At the DFT (PBE) level, the HfPtGe₂ (1 0 0) surface (space group Pmn2₁) (film thickness 7.6 Å) (remark: doubtful: it includes the strain energy of another functional's geometry) shows a surface energy of 1.30 J/m².
At the r2SCAN+SOC level, the (111) surface of Pd (space group Fm-3m) (13.4 Å film) (remark: doubtful: it includes the strain energy of another functional's geometry) shows a surface energy of 1.57 J/m². Measurements on Pd (fcc, Fm-3m) find a mean surface energy of 2.1 J/m².
According to DFT (PBEsol), the CsCl-type SiRu (1 1 0) surface (space group Pm3̄m) (film thickness 6.2 Å) has a surface energy of 1.99 J/m².
According to DFT (PBE), the BaSi₂ (112̄0) surface (space group P6/mmm) (film thickness 16.4 Å) (remark: doubtful: it includes the strain energy of another functional's geometry) has a surface energy of 0.28 J/m².
According to DFT (PBE), the ordered In₂S₂.₅Se₀.₅ (1 0 0) surface (space group C2) (film thickness 9.7 Å) has a surface energy of 0.31 J/m².
At the MACE-MPA-0 (machine-learned potential) level, the Al₃NPSb (0 1 0) surface (space group Cm) (film thickness 3.6 Å) shows a surface energy of 0.45 J/m².
At the DFT (PBEsol) level, the PdAu₃ (1 0 0) surface (space group I4/mmm) (film thickness 4.1 Å) shows a surface energy of 1.43 J/m².
At the MEAM (force field) level, the (001) surface of CoPt (space group P2/m) (6.5 Å film) shows a surface energy of 1.98 J/m².
According to DFT (r2SCAN), the (0001) surface of HfNi3 (space group R-3m) (19.0 Å film) has a surface energy of 2.37 J/m².
According to DFT (PBEsol), the PdNiGaAs (1 0 0) surface (space group Pmn2₁) (film thickness 7.0 Å) has a surface energy of 1.36 J/m².
According to DFT (PBEsol), the rock-salt HfN (0 0 1) surface (space group Fm3̄m) (film thickness 6.7 Å) has a surface energy of 1.71 J/m².
According to DFT (PBEsol), the (110) surface of CoNi2Cu3 (space group Pmmm) (6.2 Å film) (remark: doubtful: it includes the strain energy of another functional's geometry) has a surface energy of 2.35 J/m².
According to LAK, the ordered Cd₀.₅Hg₀.₅Te (112̄0) surface (space group R3m) (film thickness 6.9 Å) (remark: doubtful: it includes the strain energy of another functional's geometry) has a surface energy of 0.23 J/m².
According to PET-OMat-S (machine-learned potential), the (010) surface of Pt2In3Al (space group Cmmm) (6.3 Å film) has a surface energy of 0.93 J/m².
According to DFT (LDA), the CaFe₂PAs (1 0 0) surface (space group I4mm) (film thickness 5.7 Å) (remark: doubtful) has a surface energy of 2.05 J/m².
At the WC level, the BAlNP (112̄0) surface (space group R3m) (film thickness 6.3 Å) (remark: doubtful: it includes the strain energy of another functional's geometry) shows a surface energy of 1.62 J/m².
At the non-SCC DFTB (tight binding) level, the SiC₂ (101̄1) surface (space group P3̄m1) (film thickness 11.9 Å) shows a surface energy of 2.10 J/m².
According to PET-OMat-S (machine-learned potential), the ordered W₀.₂₅Mo₀.₇₅ (1 1 0) surface (space group Cmme) (film thickness 6.5 Å) has a surface energy of 3.08 J/m².
At the DFT (r2SCAN) level, the ordered NbAs₀.₅P₀.₅ (1 0 0) surface (space group Imm2) (film thickness 10.1 Å) (remark: doubtful: it includes the strain energy of another functional's geometry) shows a surface energy of 2.52 J/m².
According to rSCAN, the NbC (1 1 0) surface (space group F4̄3m) (film thickness 8.6 Å) (remark: doubtful: it includes the strain energy of another functional's geometry) has a surface energy of 2.07 J/m². In the lab, NbC (Fm-3m) shows a mean surface energy of 2.35 J/m².
At the revPBE+D3 level, the layered hexagonal AlN (101̄0) surface (film thickness 8.6 Å) (remark: doubtful: it includes the strain energy of another functional's geometry) shows a surface energy of 2.48 J/m².
According to MACE-MPA-0 (machine-learned potential), the MnP-type NiGe (0 0 1) surface (film thickness 8.6 Å) has a surface energy of 1.24 J/m².
According to DFT (PBE), the rock-salt ScN (1 1 0) surface (film thickness 16.0 Å) has a surface energy of 2.65 J/m².
At the MACE-MPA-0+D3(BJ) (machine-learned potential) level, the wurtzite CdO (101̄0) surface (space group P6₃mc) (film thickness 12.6 Å) shows a surface energy of 0.92 J/m². Measurements on CdO (Fm-3m) find a mean surface energy of 0.5 J/m² (rough surface enthalpy from heat of dissolution of powder, heat of solution calorimetry).